gaseous CF3CH=CHCF3 (name: (E)-1,1,1,4,4,4-hexafluoro-2-butene) was studied in PBE0-D3(BJ)//ωB97X-D3(BJ), where its ionization energy without geometry relaxation equals 11.81 eV and its adiabatic IP equals 11.30 eV.
A pair made of a substitutional N impurity at the O site and an O vacancy in indium gallium zinc oxide (InGaZnO4) in No. 10 (Ga and Zn ordered in rows, charge 0, spin 1/2, on the O site with 2 Ga and 2 Zn at a mean 1.99 Å and the O site with 2 Ga and 2 Zn at a mean 2.03 Å, about C1 symmetry, nucleus: O with 1 Ga at 1.93 Å and 3 In at 2.22 to 2.23 Å, 1.93 Å from the atom with the most spin) was studied in HSE06 (remark: this charge is never the stable one), where its atomic p spin population ρ_p (PAW sphere) equals 0.045 electrons.
Within r2SCAN+rVV10, the reaction Ni(CF3COO)* + Cl* + CF3COOH(g) → Ni(CF3COO)2* + HCl(g) at a top Ni atom (originally bonded to 5 Cl) on NiCl2(10-14) (1.44 nm² cell) (remark: not checked against measurements) is found to have a reaction energy of the ligand's uptake of 0.17 eV.
gaseous SiF(OMe)3⁺ (doublet, cation of: fluorotrimethoxysilane) was studied in ωB97X-D3(BJ), where its Si partial atomic charge (Hirshfeld) equals 0.67 e, its F partial atomic charge (Hirshfeld) equals -0.15 e, its lowest Hirshfeld charge on a single methoxo ligand equals 0.01 e, its maximum Hirshfeld charge among the OMe ligands equals 0.43 e, its integrated spin density on the Si atom (Hirshfeld partitioning) equals 0.01 and its integrated spin density on the F atom (Hirshfeld partitioning) equals 0.00.
A full inhibitor layer of butanethiol (bound by BuSH → C4H9S* + H*) on bare (010) surface plane of NiSi (Pnma indexing, shortest cell edge along b) (1.13 nm² surface unit cell, packing density 4.4 molecules/nm²) was studied in r2SCAN+rVV10 (remark: the slab has a lower form), where its workfunction equals 3.22 eV.
Cl on O's site in beta-Ga2O3 in C2/m (threefold (two octahedral Ga neighbors) O site, charge +1, no free-carrier scattering, 1e20 defects/cm³) was studied in PBEsol (partly with r2SCAN force constants) + T-matrix and Boltzmann transport (remark: the same calculation in r2SCAN missed its lab check on dopants that give free carriers; the defect's scattering is probably a little low), where its average inverse relaxation time for phonon-defect scattering at 1.5 THz (force-constant change ΔK only) equals 1.1 ns⁻¹, its average inverse relaxation time for phonon-defect scattering at 2 THz (force-constant change ΔK only) equals 5.6 ns⁻¹, its average inverse relaxation time for phonon-defect scattering at 3 THz (force-constant change ΔK only) equals 49 ns⁻¹, its average inverse relaxation time for phonon-defect scattering at 4 THz (force-constant change ΔK only) equals 55 ns⁻¹ and its average inverse relaxation time for phonon-defect scattering at 6 THz (force-constant change ΔK only) equals 65 ns⁻¹.
Within r2SCAN on HSE06 geometries, a pair made of a substitutional Si impurity at the Al site and an Al vacancy in corundum (aluminum(III) oxide) (charge -1, spin 1/2, about C1 symmetry, nucleus: Si with 6 O at 1.75 to 1.88 Å, part of the defect, 5.48 Å from the atom with the most spin) is found to have an atomic spin population (Voronoi partitioning) of 0.000 electrons.
Within HSE06, Zr on Hf's site in HfO2 in Pca21 (in its lowest form at each charge) (remark: the supercell may bias an open shell's anisotropy; not checked against measurements) is found to have a formation energy change ΔE_form at the VBM for defect charge -1 and a -1.5% hydrostatic change in cell volume of 73 meV, a formation energy change ΔE_form at the VBM for defect charge -1 and a +1.5% hydrostatic change in cell volume of -63 meV, a ΔE_form (-2% biaxial strain, (001) plane, q = -1, E_F at VBM) of 93 meV, a ΔE_form (+2% biaxial strain, (001) plane, q = -1, E_F at VBM) of -96 meV, a change in defect formation energy at -1% strain under uniaxial stress along [100], charge state -1, Fermi level at the VBM of -14 meV and a change in defect formation energy at +1% strain under uniaxial stress along [100], charge state -1, Fermi level at the VBM of 14 meV.
Within ωB97M(2)//PBE0-D3(BJ), the gas-phase reaction InCl2(NC4H8) → InCl2 + NC4H8 (NC4H8: pyrrolidino) (remark: not checked against measurements) is found to have a reaction enthalpy for bond cleavage at 298 K of 235.0 kJ/mol.
Within r2SCAN ΔSCF, a Ga atom (neighbours O at 1.79, 1.88 and 2.00 Å; H at 1.53 Å; nearest metal Ga at 3.01 Å; 1.53 Å from the defect) at an O vacancy holding one H (charge +1; as H on metal; the missing O was bonded to 3 Ga; nearest metals Ga at 2.0 Å, Ga at 2.2 Å, Ga at 2.7 Å, Ga at 3.0 Å and Ga at 3.3 Å) in a-InGaO (In:Ga = 1:5) (remark: not checked against measurements; a learned potential made the glass; includes a lasting rearrangement of the glass; without the cell's charged background, about 0.2 eV higher per unit of positive charge) is found to have a Ga 2p XPS binding energy shift vs. the mean over Ga atoms in the defect-free film of -0.30 eV.
the reaction of [Sr(H2O)9]²⁺ with H2PO4⁻ in water to give [Sr(H2PO4)(H2O)7]⁺ and 2 H2O (ligand, in any protonation state: phosphate) was studied in PBE0-D3(BJ)/SMD//B3LYP-D4 with no outer waters (remark: the same calculation in ωB97M-V/SMD missed its lab check; the method's mean absolute error on like measurements is 8.8 log units), where its decadic logarithm of the complexation constant at 25 °C equals 4.1.
substitutional hydrogen on an oxygen site, H_O, in amorphous indium gallium zinc oxide (In:Ga:Zn = 1:4:1) (site average) was studied in HISS (remark: a learned potential made the glass; not checked against measurements), where its energy of reaction per H for incorporation of H from H2 gas into the vacancy, q = 0 before and +1 after filling, E_F at CBM (negative = exothermic) equals 0.06 eV and its energy of reaction per H for incorporation of H from H2 gas into the vacancy, q = +2 before and +1 after filling, E_F at CBM (negative = exothermic) equals -1.31 eV.
A surface O atom (bonded to 3 Mo, and to Si of the adsorbate; 0.3 Å above the adsorbate-free surface's top heavy atom) beside reacted SiMe3Cl (split into C3H9Si (on O) and Cl (on Mo)) on Mo(110) slab with a p(2×1) array of O adatoms in threefold-coordinated hollows (½ monolayer) (adsorbed at an areal density of 0.89/nm²) was studied in RPBE ΔSCF on r2SCAN+rVV10 geometries (remark: its lab check passed, but had no case like this; other products may be lower), where its O 1s core-level binding energy (CLBE, Fermi-level reference, aligned to one measured peak) equals 531.30 eV.
Au2GaMg in No. 194 was studied in RPBE (remark: not checked against measurements), where its ħ²ω_p² (Drude, E ∥ a) equals 49.1 eV² and its c-axis Drude plasma energy squared equals 14.4 eV².
Li on C's site in C in Fd-3m was studied in HSE06 (remark: the host's gap may be too narrow), where its trap level E_t − E_v (+/0) equals 0.92 eV, its donor ionization energy (+/0) equals 4.38 eV, its acceptor ionization energy (0/−) equals 2.39 eV, its trap depth E_c − E_t (0/−) equals 2.91 eV, its trap level E_t − E_v (−/2−) equals 3.29 eV and its trap depth E_c − E_t (−/2−) equals 2.00 eV.
Off-center H on Si's site in TiSi2 in Cmcm (the 4c Si site whose nearest neighbor is Si at 2.51 Å) was studied in PBEsol + defect scattering theory (remark: not checked against measurements), where its orientationally averaged specific residual resistivity (dilute limit) equals 29.8 μΩ cm per at.%.
Within r2SCAN + spin-orbit coupling + Boltzmann transport with a constant mean free path, Zr2PdH2 in I4/mmm (r2SCAN structure) (remark: the same calculation in r2SCAN missed its lab check) is found to have a low-field ordinary Hall constant at 295 K for a field applied along the a direction (positive if hole-like) of -1.40 ×10⁻¹⁰ m³/C, an ordinary Hall resistivity per unit field ρ_H/B at 295 K for weak B along c (negative for electron-like conduction) of 0.200 ×10⁻¹⁰ m³/C and a 295 K ordinary Hall coeff. (low field, avg. over directions, − for electrons, + for holes) of -0.868 ×10⁻¹⁰ m³/C.
gaseous GeCp(OH) (name: (cyclopentadienyl)(hydroxo)germanium) was studied in r2SCAN-D4//ωB97X-D3(BJ) (remark: not checked against measurements), where its ionization energy without geometry relaxation equals 8.60 eV, its AIE (cation rearranges) equals 8.12 eV, its adiabatic EA (anion rearranges during geometry optimization) equals 0.44 eV and its vertical photodetachment energy of the anion in its rearranged form equals 0.95 eV.
Within r2SCAN+rVV10, polar orthorhombic (Pca21) HfO2 with Be on 6.25% of the cation sites and compensating vacancies on 3.12% of the O sites (stress-free, one quasi-random Hf30Be2O62 cell, uniform polarization reversal with the polar and spacer layers swapping roles) is found to have an average anion displacement relative to the cations of 0.445 Å and an anion effective charge Z_eff averaged over its displacement of -1.99 e.
Within r2SCAN + spin-orbit coupling, A15 GaMo3 (geometry optimized at the r²SCAN level) is found to have a ρ₀ × λ, isotropic constant electron mean free path of 13.3 ×10⁻¹⁶ Ω m².
A pair made of substitutional Pt and substitutional Sn in diamond cubic elemental silicon in No. 227 (net magnetization 1 μB (q = +1), 0 μB (q = 0)) was studied in HSE06 (remark: the spin is unsure), where its configuration coordinate displacement ΔQ for the +1/0 transition equals 2.39 amu^½ Å and its largest single-atom relaxation between charge states +1 and 0 equals 0.11 Å.
Within ωB97X-D3(BJ), gaseous V(vinyl)Cl3⁺ (triplet, rearranged, cation of: trichloro(vinyl)vanadium) is found to have a minimum internuclear distance r_min(V–C) of 2.331 Å and a minimum internuclear distance r_min(V–Cl) of 2.121 Å.
The reaction O-H* + Hf(NMe2)4 → O-Hf(NMe2)3* + HNMe2 (Hf(NMe2)4 = tetrakis(dimethylamido)hafnium) at a full inhibitor layer of butanethiol (bound by BuSH + OH* → C4H9S* + H2O; 2.7 per nm²) on amorphous TiO2 surface with an OH density of 4.1 nm⁻² (1.46 nm² surface unit cell, gas-phase pressure of 10 Pa) was studied in transition-state theory on optB88-vdW//r2SCAN+rVV10 (remark: not checked against measurements; a lower path may exist; a surface atom is drawn up, over an unknown barrier; from a constrained structure, not a true saddle; one patch of a glass that a learned potential made; the top may be a constrained point on the way into the layer; with estimated vibrations), where its log10(net TOF / s⁻¹) at 150 °C, without competing reactions equals -1.2, its log10(net TOF / s⁻¹) at 250 °C, without competing reactions equals 1.1 and its log10(net TOF / s⁻¹) at 350 °C, without competing reactions equals 0.2.
Within r2SCAN, an In atom (bonded to 5 O; 3.69 Å from the defect) at an O vacancy holding one H (charge -1; as H on metal; the missing O was bonded to 2 In and 2 Zn; nearest metals Ga at 1.6 Å, In at 1.6 Å, Zn at 2.1 Å, Ga at 3.2 Å and Zn at 3.4 Å) in amorphous In-Ga-Zn oxide (In:Ga:Zn = 3:1:1) (remark: not checked against measurements; a learned potential made the glass; it may ionize in a larger cell; metals trap two of the electrons, and in HSE06 such forms are almost never as stable as charge +1; without the cell's charged background, about 0.2 eV higher per unit of positive charge; with the core hole its sign may differ) is found to have an initial-state contribution to the In 1s binding energy shift from the average over In atoms in the defect-free film of 0.30 eV and an In 1s binding energy shift without final-state effects, relative to the same atom in the absence of the defect of -0.15 eV.
Within RPBE on r2SCAN+rVV10 geometries, an isolated Al adatom on free-standing 1H-phase monolayer MoS2 with one S vacancy in the top surface, strained biaxially by +4% (tensile) (remark: the same calculation in r2SCAN+rVV10 missed its lab check) is found to have an adsorption energy at the most stable site, relative to the isolated atom (positive = bound) of 2.70 eV, an energy at the penetration transition state, referenced to the free atom of -0.11 eV, an energy change from an adatom on the pristine sheet to the most stable site of -1.12 eV and an energy of the penetration transition state referenced to the adatom on the pristine sheet of 1.48 eV.
Within rev-vdW-DF2, the elementary step cyclo[C(CH3)(SiI2)CHCHCHCH]* → cyclo[C(CH3)(SiI)CHCHCHCH]* + I* over Si-terminated PtSi(011) (lattice parameters b < a < c) (remark: this method missed its lab check; the saddle has no imaginary mode on a rigid slab) is found to have an activation barrier relative to the adsorbed reactant of 0.59 eV.
Hf substituting for Ge at an extrinsic stacking fault (ESF) on (111) in germanium (Ge) in No. 227 (charge state 0) was studied in HSE06 on r2SCAN geometries (VASP) (remark: not checked against measurements), where its segregation energy at the site closest to the fault plane (negative = bound) equals -0.085 eV and its segregation energy at the lowest-energy site near the fault (negative = bound) equals -0.128 eV.
The reaction O-H* + Si(nPr)(OMe)3 → O-Si(OMe)3* + C3H8 (first ligand exchange) on amorphous SiO2 surface with an OH density of 4.1 nm⁻² (1.45 nm² surface cell) was studied in ωB97M-V//r2SCAN+rVV10 (remark: not checked against measurements; one patch of a glass that a learned potential made), where its E_ads of the unreacted molecule (negative = bound) equals -1.45 eV, its energy of reaction between isolated reactants and isolated products equals -2.10 eV, its reaction energy for the lowest-energy site found, between separated reactants and separated products equals -2.17 eV, its energy of reaction from isolated reactants to adsorbed products, before any product desorbs equals -2.50 eV and its desorption energy of the gaseous product equals 0.40 eV.
Within RPBE ΔSCF on r2SCAN+rVV10 geometries, a surface Ru atom (bonded to 6 Al and 4 Ru, and to Sn of the adsorbate; level with the adsorbate-free surface's top heavy atom) beside reacted Sn(NMe2)4 (split into C6H18N3Sn (on Al and Ru) and C2H6N (on Al and Ru)) on pristine RuAl(110) (adsorbed at an areal density of 1.00/nm²) (remark: its lab check passed, but had no case like this; other products may be lower) is found to have a XPS chemical shift of Ru 3d5/2 from the substrate component of 0.11 eV.
Si(nPr)Cl3 adsorbed on β-Si3N4(0001) with 6.0 NH2 and 6.0 NH per nm² (molecular adsorbate, areal density 0.67 nm⁻²) was studied in r2SCAN+rVV10, where its Q_Bader(adsorbate), net equals -0.01 e and its E_vac(after adsorption) − E_vac(before adsorption) equals 0.20 eV.
Within PBE0-D4//rev-vdW-DF2, solid C4H11ClGe (SMILES [CH3][Ge]([CH3])([CH3])[CH2]Cl) (molecular crystal, space group Pna21, 4 formula units per primitive cell, hypothetical packing copied from the Si analogue) (remark: the same calculation in rev-vdW-DF2 missed its lab check on differences between like compounds; melting and decomposition are ignored) is found to have a log10 vapour pressure (Pa) at -100 °C of -1.2, a log10 vapour pressure (Pa) at -50 °C of 2.4, a log10 vapour pressure (Pa) at 0 °C of 4.7, a log10 vapour pressure (Pa) at 25 °C of 5.5 and a temperature at which the vapour pressure of the solid reaches 1 Torr of 218 K.
A freestanding 1.81 nm thick membrane with (111) surface orientation, made of elemental tantalum (Ta) in No. 229 (19-layer slab at 300 K, current in the [1-21] direction) was studied in RPBE on rescaled r2SCAN geometries (remark: not checked against measurements; functionals differ widely on its moments), where its ballistic electrical conductance per unit transverse length equals 16.9 G₀/nm, its ballistic electrical conductance divided by cross-section area equals 0.716 ×10¹⁵ S/m², its ratio of ballistic conductance per cross-sectional area to that of the bulk equals 0.421 and its σ/σ_bulk (same constant τ) equals 0.179.